DFT results

Within HSE06-D3(BJ)//r2SCAN+rVV10, the reaction ScI* + F* + HI(g) → ScI2* + HF(g) at a top Sc atom (originally bonded to 6 F) on ScF3(100) at its sixfold site (1.62 nm² cell) (remark: not checked against measurements) is found to have a reaction energy of the ligand's uptake of -0.15 eV.
MoCl5 adsorbed on a full inhibitor layer of pivalic acid (bound by tBuCOOH + OH* → C5H9O2* + H2O; 2.8 per nm²), less one molecule per cell, on amorphous SiO₂ with 4.1×10¹⁴ OH/cm² (A = 1.45 nm² per cell) was studied in optB88-vdW//r2SCAN+rVV10 (remark: not checked against measurements; one patch of a glass that a learned potential made; the slab has a lower form), where its molecular adsorption energy (negative if bound) equals -1.19 eV.
Within rev-vdW-DF2//r2SCAN+rVV10, the reaction SiH2CH3* → SiH* + CH4(g) (elimination from an adsorbed fragment; the group's CH3 leaves with one of its own H atoms) at the two atoms of one dimer (Si-SiH2CH3 and Si-H) on hydrogen-passivated (2×1) reconstruction of the silicon (001) surface, outside the reaction site (A = 2.36 nm² per surface cell) (remark: not checked against measurements) is found to have a reaction energy (to the separated products) of 1.64 eV, a reaction energy (to the adsorbed products, before desorption) of 1.52 eV and a desorption energy of the gaseous product of 0.11 eV.
gaseous GaMe2F⁺ (doublet, cation of: fluorodimethylgallium) was studied in ωB97X-D3(BJ), where its zero-point energy equals 1.961 eV.
Ge–Sn bond cleavage in Ge(OH)₃-SnH₃ (a cluster model of GeSn) by HF in aqueous solution (associative attack at 1 molar etchant, with 3 more water molecules included explicitly) was studied in LC-ωPBE-D3(BJ)/SMD//B3LYP-D4 (remark: this method missed its lab check), where its Gibbs energy of the reactant complex relative to the separated reactants (25 °C) equals 21.2 kJ/mol, its Gibbs energy of the first transition state relative to the separated reactants (Ge-F forms, 25 °C) equals 61.0 kJ/mol, its Gibbs energy of the first intermediate relative to the separated reactants (adduct, 25 °C) equals 53.7 kJ/mol, its Gibbs energy of the second intermediate relative to the separated reactants (with the bond broken and a new group on the center, 25 °C) equals 139.8 kJ/mol, its Gibbs energy of the third transition state relative to the separated reactants (H transfer, 25 °C) equals 141.7 kJ/mol and its Gibbs energy of the product complex relative to the separated reactants (25 °C) equals 34.2 kJ/mol.
Within HSE06, wz-AlN:Ga,Y with 12.5% Ga and 12.5% Y as percentages of all cation sites (fully relaxed, single Al₃₆Ga₆Y₆N₄₈ SQS) (remark: the same calculation in r2SCAN+rVV10 missed its lab check) is found to have an optical permittivity perpendicular to c of 4.59 and an optical permittivity along c of 4.72.
the (10-11)[1-210] symmetric tilt grain boundary in hcp Re was studied in r2SCAN, where its shortest Re-Re distance equals 2.60 Å.
oxygen interstitial defect in amorphous In-Ga-Zn oxide of metal composition In:Ga:Zn = 5:1:3 was studied in HISS (remark: a learned potential made the glass; not checked against measurements, and a related check on crystals missed), where its standard deviation over sites of the transition level (0/-2) equals 0.15 eV and its standard deviation over sites of the transition level above valence band (0/-2) equals 0.16 eV.
Within PBEsol, ZrCu₄Ag (space group F-43m, No. 216) (geometry optimized at the r²SCAN level) is found to have a ballistic conductance per area (across the (001) plane) of 0.628 ×10¹⁵ S/m², a ballistic conductance per area (across the (110) plane) of 0.662 ×10¹⁵ S/m² and a ballistic conductance per area (across the (111) plane) of 0.645 ×10¹⁵ S/m².
a neutral N atom interacting with a neutral Ta atom in vacuum (state: lowest found, ratio: interaction energy / unscreened nuclear repulsion energy) was studied in scalar-relativistic r2SCAN (remark: not checked against measurements; lacks spin-orbit coupling, which matters here), where its screening function (1.4 Å apart) equals -0.000590 and its screening function (1.5 Å apart) equals -0.00110.
gaseous NbCl5(PH3) (name: pentachloro(phosphine)niobium) was studied in ωB97M-V without VV10//ωB97X-D3(BJ), where its dipole moment equals 3.53 D.
Pca2₁ ZrO₂ with Al on 3.12% and Ta on 3.12% of the cation sites (fully relaxed, single Zr₃₀AlTaO₆₄ SQS) was studied in r2SCAN (remark: not checked against measurements), where its Hill bulk modulus equals 194 GPa and its Hill shear modulus equals 101 GPa.
Within LAK on r2SCAN geometries, an In atom (bonded to 6 O; 3.90 Å from the defect) at interstitial H (charge -1; as H on metal; nearest metals Zn at 1.6 Å, Zn at 2.0 Å, Ga at 2.5 Å, In at 3.2 Å and In at 3.2 Å) in amorphous indium gallium zinc oxide with an atomic ratio of In:Ga:Zn = 4:2:3 (remark: such values missed their lab check, which had only other elements; a learned potential made the glass; usually not the lowest form at this charge) is found to have a quadrupole coupling C_Q of ¹¹⁵In of -252 MHz.
Within ωB97M(2) with measured sublimation enthalpies, the reaction Ru(acac)3(g) + 9 HCOOH(g) → Ru(s) + 24 CO(g) + 39/2 H2(g) (acac: acetylacetonate) (remark: the same calculation in ωB97M-V missed its lab check) is found to have a reaction enthalpy at 298 K of 19.39 eV.
CH3N(CH2)CH2CH(CH3)O adsorbed on Ni(111) was studied in rev-vdW-DF2, where its net Bader charge on the adsorbate equals -0.62 e, its work function change on adsorption (one adsorbate per 0.85 nm²) equals -1.65 eV and its highest harmonic wavenumber of the adsorbate equals 3020 cm-1.
the gas-phase reaction Si(NMe2)3(NEt2) → Si(NMe2)3 + NEt2 was studied in a collision-limit estimate on CCSD(T)//PBE0-D3(BJ) (remark: not checked against measurements), where its log10 of an upper bound on the high-pressure rate constant in s⁻¹ (200 °C) equals -24.1, its log10 of an upper bound on the high-pressure rate constant in s⁻¹ (300 °C) equals -16.2 and its log10 of an upper bound on the high-pressure rate constant in s⁻¹ (400 °C) equals -10.6.
Within harmonic transition-state theory on optB88-vdW//rev-vdW-DF2, the reaction Cu(hfac)(vtms)* → Cu(vtms)* + hfac* on Al-terminated θ-CuAl2(001) precovered with 21.9 Cu per nm² (1.83 nm² cell, hfac: hexafluoroacetylacetonate, vtms: vinyltrimethylsilane, SiC5H12) (remark: the same calculation in rev-vdW-DF2 missed its lab check on clean surfaces' barriers; the saddle has no imaginary mode on a rigid slab; the surface itself rearranges; counts from the reactant's rearranged layer; the layer is metastable; may be too fast, as any rise to the separated fragments isn't counted) is found to have a log10 of the reaction probability per collision from the gas (300 °C) of 0.0.
the Al₃Sc(111)/Ru(0001) coincidence interface containing interstitial nitrogen (one solute atom per 0.87 nm², with Ru strained 2.7% and 2.7% to fit a 3:13 surface-cell match at 16.1° rotation) was studied in r2SCAN (remark: not checked against measurements; an idealized interface, with no sites tried inside the Ru), where its segregation energy from an interstitial site in bulk Al3Sc (negative if bound) (most stable site) equals -0.69 eV.
The reaction Y* + 3 HCl(g) + CO(g) → Y vacancy holding 3 H + YCl3(CO)(g) at a top Y atom (originally bonded to 5 O) on clean (111) surface of bixbyite Y₂O₃ (surface area of 1.94 nm² per cell) was studied in ωB97M-V//r2SCAN+rVV10 (remark: not checked against measurements), where its overall reaction energy per atom removed equals -0.64 eV.
CH₂ adsorbed on CH-precovered Ir(111) with 7.8 CH per nm² (in-plane cell area 1.03 nm²) was studied in rev-vdW-DF2, where its shortest bond from adsorbate C to surface Ir equals 2.08 Å and its C-H bond length within the adsorbate equals 1.10 Å.
Li_i in amorphous ZrO₂ (charge: +1, configurational average over supercells) was studied in RPA on r2SCAN's orbitals (remark: not checked against measurements; a learned potential made the glass; from 1 of 3 cells), where its change from r2SCAN in the barrier to migrate 10 Å from its lowest site equals 0.04 eV.
the LiF + LiF fragmentation channel of gas-phase (LiF)2 was studied in r2SCAN-D4//ωB97X-D3(BJ) (remark: not checked against measurements), where its bond dissociation energy at 0 K equals 2.60 eV.
substitutional lanthanum at the Hf site in the 180° polarization domain wall lying on (100) in Pca2_1 HfO₂ (with the tetragonal pattern reversed and the polar layers in register, charge -1, defect at (0, 0, 0) of the non-polar parent's cell, one defect per 51 Å² of wall) was studied in r2SCAN+rVV10, where its shortest bond of La (at its best place at the wall) equals 2.21 Å, its Bader charge of La (at its best place at the wall) equals 2.13 e, its shortest bond of La (in its preferred domain) equals 2.21 Å and its Bader charge of La (in its preferred domain) equals 2.14 e.
Within r2SCAN+rVV10, 1L-Ga₂Se₃ (α-In₂Se₃ type) (relaxed from a polar start, fourfold metal below and sixfold above) is found to have a lattice constant of 3.776 Å.
CrB-type calcium monosilicide (crystal structure from r2SCAN, cell edges c, a, b in order of increasing length) was studied in LAK + Boltzmann transport with a constant mean free path (remark: the same calculation in r2SCAN missed its lab check; the mean Hall coefficient's sign depends on the scattering that is assumed; so anisotropic that a polycrystal's value can lie far from the mean), where its ordinary weak-field Hall coefficient at 295 K (negative if electron-like) (field along a) equals -15.8 ×10⁻¹⁰ m³/C, its ordinary weak-field Hall coefficient at 295 K (negative if electron-like) (field along b) equals 9.27 ×10⁻¹⁰ m³/C, its ordinary weak-field Hall coefficient at 295 K (negative if electron-like) (field along c) equals 0.087 ×10⁻¹⁰ m³/C and its ordinary weak-field Hall coefficient at 295 K (negative if electron-like) (averaged over directions) equals -2.15 ×10⁻¹⁰ m³/C.
The reaction O-H* + HfCp2Cl2 → O-Hf(C5H5)2Cl* + HCl (HfCp2Cl2 = dichlorobis(cyclopentadienyl)hafnium) on hydroxylated m-ZrO₂(-111) with 4.5 bridging OH/nm² (A = 1.33 nm² per cell) was studied in rev-vdW-DF2//r2SCAN+rVV10 (remark: not checked against measurements), where its reaction energy (from the separated reactants to the separated products) equals -0.52 eV.
polar orthorhombic HfO₂ whose cation sites are 6.25% La and 6.25% Sc, with 3.12% of the O sites vacant to compensate (zero stress, single Hf₂₈La₂Sc₂O₆₂ SQS cell, homogeneous polarization switching with polar and spacer layers interchanged) was studied in r2SCAN+rVV10 (remark: this method missed its lab check; real films switch at far lower fields), where its intrinsic coercive field from the path's steepest slope (forward) equals 13.5 MV/cm and its intrinsic coercive field from the path's steepest slope (backward) equals 10.8 MV/cm.
TiBr₄ adsorbed on the Si-terminated C54-TiSi₂(111) surface precovered with 8.8 Si atoms/nm² (in-plane cell area 1.36 nm²) was studied in rev-vdW-DF2 (remark: this method missed its lab check on clean surfaces; an adsorbed state may be short-lived), where its change in adsorption energy from the clean surface (positive if weaker) equals 0.32 eV.
Within r2SCAN+rVV10//rev-vdW-DF2, the reaction CHCNH* → CNH* + CH* on Rh(111) (remark: not checked against measurements; the slab's lower magnetic state isn't used) is found to have a reaction energy (each species adsorbed separately) of -0.57 eV.
Within ωB97M-V//r2SCAN+rVV10, the reaction TiCl2* + 2 F* → Ti vacancy + TiF2Cl2(g) at a top Ti atom (originally bonded to 4 O and 2 F) on fluorinated anatase TiO₂(101), with 10.3 F per nm² (surface area of 1.16 nm² per cell) (remark: not checked against measurements; a state may be metastable) is found to have a desorption energy of the etch product of 3.48 eV.
Within r2SCAN+rVV10, the etch reaction HfF4(s) + pyridine(g) → HfF4(py)(g) (py = pyridine) of bulk HfF4 (space group C2/c) is found to have an overall reaction energy per atom removed of 1.53 eV.
Within r2SCAN+rVV10, the reaction Zn* + 2 F* + 2 N2H4(g) → Zn vacancy + ZnF2(N2H4)2(g) at a top Zn atom (originally bonded to 4 F and 1 O) on fluorinated wz-ZnO(10-10), 11.9 F nm⁻² (surface area of 1.34 nm² per cell) (remark: not checked against measurements; the surface is metastable, as it has a lower form) is found to have an overall reaction energy per atom removed of 0.51 eV.